DFT results

the gas-phase ligand exchange Ti(N(CH3)2)4 + Si2H6 → TiH(N(CH3)2)3 + CH3N(CH3)SiH2SiH3 by transition-state theory with Eckart tunneling on r²SCAN-D4//ωB97X-D3(BJ) (remark: not checked against measurements) -> log10 k at 100 °C (high-pressure limit, k in cm³ molecule⁻¹ s⁻¹) -22.1, log10 k at 200 °C (high-pressure limit, k in cm³ molecule⁻¹ s⁻¹) -20.7, log10 k at 300 °C (high-pressure limit, k in cm³ molecule⁻¹ s⁻¹) -19.8, log10 k at 400 °C (high-pressure limit, k in cm³ molecule⁻¹ s⁻¹) -19.1